| compound | space group | method | remark | InGaO₃–ScGaO₃ mixing energy (C2/m endmembers as reference) [meV atom⁻¹] |
|---|---|---|---|---|
| ScInGa₂O₆ | Cm, #8 | GGA-PBE | doubtful: it includes the strain energy of another functional's geometry | 5.879 |